| Compound | System | Functional | Remark | Result |
|---|---|---|---|---|
| Sr-site-substituted SrTiO3 in the perovskite structure (1 Cd per 4 f.u.) | stress-free, space group P1, pseudocubic axes a ≤ b ≤ c, single domain at 0 K and fixed strain | DFT-PBEsol | the same calculation in r2SCAN+rVV10 missed its lab check; a very soft mode makes the permittivity uncertain along one axis; functionals disagree over twofold along one direction; functionals disagree on how polar it is; the cell is polar, so this may be a frozen ferroelectric's response; omits the quantum motion that keeps real SrTiO3 non-polar | isotropic average of the static dielectric tensor 1010; static dielectric constant along a 2770; zero-frequency dielectric constant for E ∥ b 120; static dielectric constant along c 139 |
| polar Pca2₁ phase of ZrO2 with 6.25 cat.% La and compensating vacancies on 1.56% of O sites | film orientation (111), 0% biaxial strain, Zr30La2O63 simulation cell, one quasi-random structure | DFT-PBEsol | not checked against measurements | mean static dielectric constant at fixed strain 27.6; static dielectric constant perpendicular to the film plane at constant strain 27.8; tr(ε∞)/3 5.46; static dielectric constant along the long a axis at fixed strain 23.6; static dielectric constant along b at fixed strain 29.3; static dielectric constant along the polar c axis at fixed strain 29.9 |
| N-doped m-ZrO2 (P21/c), 3.12% of anion sites substituted, with 1.56% compensating O vacancies | Zr32O61N2 cell, energetically most favorable orientation of this phase when held to the polar phase's (111) plane at 0% equibiaxial strain | r²SCAN+rVV10 | not checked against measurements; the monoclinic phase is strongly distorted | mean static dielectric constant at fixed strain 27.2; clamped static ε⊥, with the long axis at approx. 55° and the twofold axis at approx. 55° to the film normal and the normal within its acute angle 25.4; tr(ε∞)/3 4.97; smallest eigenvalue of the static εr tensor at zero strain change 18.0; intermediate principal value of the clamped static dielectric tensor 26.3; highest principal component of the static clamped-strain permittivity 37.4 |
| polar o-Hf0.5Zr0.5O2 with 6.25% of the cations replaced by Ti | film orientation (111), -2% biaxial strain, Hf15Zr15Ti2O64 simulation cell, one quasi-random structure | DFT (LDA) | not checked against measurements | mean static dielectric constant at fixed strain 23.0; static dielectric constant perpendicular to the film plane at constant strain 24.5; tr(ε∞)/3 5.49; static dielectric constant along the long a axis at fixed strain 20.4; static dielectric constant along b at fixed strain 25.2; static dielectric constant along the polar c axis at fixed strain 23.6 |
| polar Pca2₁ phase of ZrO2 with 3.12 cat.% Pb and compensating vacancies on 1.56% of O sites | fully relaxed, single Zr31PbO63 SQS | DFT (LDA) | - | mean static dielectric constant at fixed strain 25.1; static dielectric constant along the long a axis at fixed strain 21.9; static dielectric constant along b at fixed strain 26.5; static dielectric constant along the polar c axis at fixed strain 27.0 |
| t-phase HfO2 (space group P42/nmc) with 6.25 cation% Ce | epitaxially strained to the (111) plane of the polar phase at -2% biaxial strain, in its own lowest-energy orientation, single Hf30Ce2O64 SQS | DFT-r2SCAN | the same calculation in r2SCAN+rVV10 missed its lab check; the tetragonal cell is distorted, and is tetragonal only on average | mean static dielectric constant at fixed strain 25.4; static permittivity normal to the film at fixed strain, with its fourfold axis at about 55° to the film's normal 21.9; smallest eigenvalue of the static εr tensor at zero strain change 16.4; intermediate principal value of the clamped static dielectric tensor 26.2; highest principal component of the static clamped-strain permittivity 33.5 |
| monoclinic P21/c Hf0.5Zr0.5O2 with 6.25% cation-site Al doping and 1.56% of O sites vacant for charge compensation | epitaxially strained to the (111) plane of the polar phase at -1% biaxial strain, in its own lowest-energy orientation, single Hf15Zr15Al2O63 SQS | DFT-r2SCAN | not checked against measurements; the monoclinic phase is strongly distorted | mean static dielectric constant at fixed strain 24.9; clamped static ε⊥, with the long axis at approx. 55° and the twofold axis at approx. 55° to the film normal and the normal within its acute angle 24.4; tr(ε∞)/3 4.61; smallest eigenvalue of the static εr tensor at zero strain change 16.8; intermediate principal value of the clamped static dielectric tensor 24.8; highest principal component of the static clamped-strain permittivity 33.1 |
| cerium-doped ZrO2, monoclinic P21/c polymorph, 12.5% cation-site doping | epitaxially strained to the (001) plane of the polar phase at 0% biaxial strain, in its own lowest-energy orientation, single Zr28Ce4O64 SQS | DFT-r2SCAN | not checked against measurements | mean static dielectric constant at fixed strain 21.9; ε⊥ at constant strain (long axis ∥ film normal, twofold axis in the film plane) 18.7; tr(ε∞)/3 5.10; smallest eigenvalue of the static εr tensor at zero strain change 18.4; intermediate principal value of the clamped static dielectric tensor 23.4; highest principal component of the static clamped-strain permittivity 24.0 |
| tetragonal (P42/nmc) ZrO2 with Dy on 18.8% of the cation sites and compensating vacancies on 4.69% of the O sites | stress-free, one quasi-random Zr26Dy6O61 cell | r²SCAN+rVV10 | this method missed its lab check; nearer to cubic than to tetragonal | mean static dielectric constant at fixed strain 33.3; smallest eigenvalue of the static εr tensor at zero strain change 30.7; intermediate principal value of the clamped static dielectric tensor 34.2; highest principal component of the static clamped-strain permittivity 35.0 |
| rutile-phase TiO2 | (100) film strained 50% of the way to the lattice of SnO2, space group Pnn2, the ideal rutile cell's axes, single domain at 0 K and fixed strain | DFT-PBEsol | the same calculation in r2SCAN+rVV10 missed its lab check; the cell is polar, so this may be a frozen ferroelectric's response; undoped rutile TiO2 comes out much too soft | isotropic average of the static dielectric tensor 82.3; static relative permittivity along the film normal 81.8; static dielectric constant along a 81.8; zero-frequency dielectric constant for E ∥ b 109; static dielectric constant along c 56.4 |
| monoclinic (P21/c) Hf0.75Zr0.25O2 with La on 6.25% of the cation sites and compensating vacancies on 1.56% of the O sites | stress-free, one quasi-random Hf23Zr7La2O63 cell | DFT-r2SCAN | - | mean static dielectric constant at fixed strain 19.1; smallest eigenvalue of the static εr tensor at zero strain change 16.0; intermediate principal value of the clamped static dielectric tensor 20.0; highest principal component of the static clamped-strain permittivity 21.3 |
| 4-formula-unit perovskite SrTiO3 cell containing 1 Ga and 1 Nb in place of Ti atoms | lowest-energy configuration found, zero stress, space group P4, pseudocubic axes a ≤ b ≤ c, single-domain response at 0 K and constant strain | r²SCAN+rVV10 with PBEsol's Born charges and ε∞ | this method missed its lab check; functionals disagree over twofold along one direction; functionals disagree on whether it's polar; the cell is polar, so this may be a frozen ferroelectric's response; omits the quantum motion that keeps real SrTiO3 non-polar | isotropic average of the static dielectric tensor 202; static dielectric constant along a 243; zero-frequency dielectric constant for E ∥ b 243; static dielectric constant along c 120 |
| polar Pca2₁ phase of Hf0.5Zr0.5O2 with 12.5 cat.% Sb and compensating vacancies on 3.12% of O sites | fully relaxed, single Hf14Zr14Sb4O62 SQS | DFT-r2SCAN | - | mean static dielectric constant at fixed strain 32.6; static dielectric constant along the long a axis at fixed strain 24.5; static dielectric constant along b at fixed strain 30.3; static dielectric constant along the polar c axis at fixed strain 42.9 |
| orthorhombic Pca2₁ ZrO2 | (101) growth plane, -1% biaxial strain | DFT-r2SCAN | not checked against measurements | mean static dielectric constant at fixed strain 25.0; static dielectric constant perpendicular to the film plane at constant strain 25.0; tr(ε∞)/3 5.04; static dielectric constant along the long a axis at fixed strain 21.5; static dielectric constant along b at fixed strain 26.4; static dielectric constant along the polar c axis at fixed strain 27.2 |
| perovskite SrTiO3 | stress-free, space group R3c, pseudocubic axes a ≤ b ≤ c, single domain at 0 K and fixed strain | DFT-PBEsol | the same calculation in r2SCAN+rVV10 missed its lab check; a very soft mode makes the permittivity uncertain along one axis; functionals disagree on whether it's polar; the soft mode is very sensitive to the pseudopotentials; the cell is polar, so this may be a frozen ferroelectric's response; its symmetry isn't settled; omits the quantum motion that keeps real SrTiO3 non-polar | isotropic average of the static dielectric tensor 321; static dielectric constant along a 317; zero-frequency dielectric constant for E ∥ b 317; static dielectric constant along c 329 |
| t-phase ZrO2 (space group P42/nmc) with 6.25 cation% Ge | epitaxially strained to the (111) plane of the polar phase at 0% biaxial strain, in its own lowest-energy orientation, single Zr30Ge2O64 SQS | r²SCAN+rVV10 | this method missed its lab check | mean static dielectric constant at fixed strain 39.5; static permittivity normal to the film at fixed strain, with its fourfold axis at about 55° to the film's normal 40.3; smallest eigenvalue of the static εr tensor at zero strain change 19.1; intermediate principal value of the clamped static dielectric tensor 47.8; highest principal component of the static clamped-strain permittivity 51.5 |
| anatase-structured TiO2 | (001) film strained 50% of the way to the lattice of CaRuO3, space group I41/amd, the ideal anatase cell's axes a ≤ b, single domain at 0 K and fixed strain | DFT (LDA) | the same calculation in r2SCAN+rVV10 missed its lab check | isotropic average of the static dielectric tensor 47.8; static relative permittivity along the film normal 27.4; static dielectric constant along a 58.0; zero-frequency dielectric constant for E ∥ b 58.0; static dielectric constant along c 27.4 |
| tetragonal (P42/nmc) Hf0.5Zr0.5O2 doped with Mg on 3.12% of the cation sites, with compensating vacancies on 1.56% and uncompensated vacancies on 3.12% of the O sites | fully relaxed, single Zr16Hf15MgO61 SQS | DFT-HSE06 | the same calculation in r2SCAN+rVV10 missed its lab check; the tetragonal cell is distorted, and is tetragonal only on average; the cell is held, and may deform if free | mean static dielectric constant at fixed strain 34.8; smallest eigenvalue of the static εr tensor at zero strain change 19.9; intermediate principal value of the clamped static dielectric tensor 40.0; highest principal component of the static clamped-strain permittivity 44.6 |
| nitrogen-doped polar orthorhombic HfO2 (space group Pca2_1), N on 3.12% of anion sites, compensating V_O on 1.56% of O sites | (111)-oriented film, +2% biaxial strain, Hf32O61N2 supercell | DFT (LDA) | not checked against measurements | mean static dielectric constant at fixed strain 23.1; static dielectric constant perpendicular to the film plane at constant strain 21.4; tr(ε∞)/3 5.23; static dielectric constant along the long a axis at fixed strain 20.6; static dielectric constant along b at fixed strain 24.8; static dielectric constant along the polar c axis at fixed strain 24.0 |
| anatase TiO2 with 1 Ce for Ti in 8 formula units | stress-free, space group Cmm2, the ideal anatase cell's axes a ≤ b, single domain at 0 K and fixed strain | DFT (LDA) | the same calculation in r2SCAN+rVV10 missed its lab check; a very soft mode makes the permittivity uncertain along one axis; functionals give different space groups; the cell is polar, so this may be a frozen ferroelectric's response | isotropic average of the static dielectric tensor 62.7; static dielectric constant along a 93.2; zero-frequency dielectric constant for E ∥ b 70.3; static dielectric constant along c 24.5 |
| tetragonal P42/nmc HfO2 with Ca substituting 6.25% of the cation sites and charge-compensating vacancies on 3.12% of the O sites | epitaxially strained to the (001) plane of the polar phase at 0% biaxial strain, in its own lowest-energy orientation, single Hf30Ca2O62 SQS | DFT-r2SCAN | the same calculation in r2SCAN+rVV10 missed its lab check; the tetragonal cell is distorted, and is tetragonal only on average | mean static dielectric constant at fixed strain 26.9; clamped out-of-plane static dielectric constant with the c axis lying in the film plane 28.1; smallest eigenvalue of the static εr tensor at zero strain change 23.0; intermediate principal value of the clamped static dielectric tensor 27.4; highest principal component of the static clamped-strain permittivity 30.4 |
| monoclinic P21/c ZrO2 with 12.5% cation-site Sc doping and 3.12% of O sites vacant for charge compensation | fully relaxed, single Zr28Sc4O62 SQS | r²SCAN+rVV10 | - | mean static dielectric constant at fixed strain 18.9; smallest eigenvalue of the static εr tensor at zero strain change 16.2; intermediate principal value of the clamped static dielectric tensor 19.8; highest principal component of the static clamped-strain permittivity 20.8 |
| m-phase Hf0.5Zr0.5O2 (P21/c) containing lanthanum at 6.25% and tantalum at 6.25% of all cations | fully relaxed, single Hf14Zr14La2Ta2O64 SQS | DFT-r2SCAN | - | mean static dielectric constant at fixed strain 20.8; smallest eigenvalue of the static εr tensor at zero strain change 16.8; intermediate principal value of the clamped static dielectric tensor 21.6; highest principal component of the static clamped-strain permittivity 23.8 |
| tin-doped ZrO2, monoclinic P21/c polymorph, 6.25% cation-site doping | fully relaxed, single Zr30Sn2O64 SQS | DFT-PBEsol | - | mean static dielectric constant at fixed strain 20.4; smallest eigenvalue of the static εr tensor at zero strain change 16.7; intermediate principal value of the clamped static dielectric tensor 21.2; highest principal component of the static clamped-strain permittivity 23.2 |
| polar orthorhombic (Pca21) ZrO2 with In on 12.5% of the cation sites and Nb on 12.5% of the cation sites | fully relaxed, single Zr24In4Nb4O64 SQS | DFT (LDA) | - | mean static dielectric constant at fixed strain 25.8; static dielectric constant along the long a axis at fixed strain 22.5; static dielectric constant along b at fixed strain 28.0; static dielectric constant along the polar c axis at fixed strain 26.9 |
| monoclinic (P21/c) Hf0.75Zr0.25O2 with uncompensated vacancies on 1.56% of the O sites | stress-free, one quasi-random Hf24Zr8O63 cell | DFT-HSE06 | not checked against measurements | mean static dielectric constant at fixed strain 17.4; tr(ε∞)/3 4.47; smallest eigenvalue of the static εr tensor at zero strain change 14.6; intermediate principal value of the clamped static dielectric tensor 17.8; highest principal component of the static clamped-strain permittivity 19.8 |
| Y–Gd co-doped polar o-phase HfO2 (Pca2_1) with Y on 6.25% and Gd on 6.25% of cation sites, compensated by vacancies on 3.12% of O sites | fully relaxed, single Hf28Y2Gd2O62 SQS | DFT-r2SCAN | - | mean static dielectric constant at fixed strain 22.1; static dielectric constant along the long a axis at fixed strain 19.4; static dielectric constant along b at fixed strain 22.8; static dielectric constant along the polar c axis at fixed strain 23.9 |
| tetragonal polymorph of ZrO2 (P42/nmc) with 6.25% of its cation sites taken by Si and 6.25% by Ce | fully relaxed, single Zr28Si2Ce2O64 SQS | DFT-HSE06 | the same calculation in r2SCAN+rVV10 missed its lab check; the tetragonal cell is distorted, and is tetragonal only on average; the cell is held, and may deform if free | mean static dielectric constant at fixed strain 36.5; smallest eigenvalue of the static εr tensor at zero strain change 20.0; intermediate principal value of the clamped static dielectric tensor 42.3; highest principal component of the static clamped-strain permittivity 47.2 |
| aluminum-doped tetragonal HfO2 (P42/nmc) with a dopant cation fraction of 12.5%, compensating oxygen vacancies at a site fraction of 3.12% and the dopants filling neighboring cation planes one by one along the polar phase's c direction | Hf28Al4O62 supercell, zero stress | r²SCAN+rVV10 | this method missed its lab check; the tetragonal cell is distorted, and is tetragonal only on average | mean static dielectric constant at fixed strain 25.2; smallest eigenvalue of the static εr tensor at zero strain change 16.6; intermediate principal value of the clamped static dielectric tensor 26.8; highest principal component of the static clamped-strain permittivity 32.3 |
| tetragonal (P42/nmc) ZrO2 with Er on 12.5% of the cation sites and compensating vacancies on 3.12% of the O sites | stress-free, one quasi-random Zr28Er4O62 cell | DFT-r2SCAN | the same calculation in r2SCAN+rVV10 missed its lab check | mean static dielectric constant at fixed strain 35.6; smallest eigenvalue of the static εr tensor at zero strain change 28.7; intermediate principal value of the clamped static dielectric tensor 36.6; highest principal component of the static clamped-strain permittivity 41.7 |
| monoclinic P21/c Hf0.5Zr0.5O2 with 12.5% cation-site Yb doping and 3.12% of O sites vacant for charge compensation | fully relaxed, single Hf14Zr14Yb4O62 SQS | DFT (LDA) | - | mean static dielectric constant at fixed strain 17.4; smallest eigenvalue of the static εr tensor at zero strain change 14.8; intermediate principal value of the clamped static dielectric tensor 17.9; highest principal component of the static clamped-strain permittivity 19.5 |
| orthorhombic Pca2₁ Hf0.25Zr0.75O2 | fully relaxed, single Zr24Hf8O64 SQS | DFT-r2SCAN | - | mean static dielectric constant at fixed strain 24.7; static dielectric constant along the long a axis at fixed strain 21.2; static dielectric constant along b at fixed strain 26.9; static dielectric constant along the polar c axis at fixed strain 26.0 |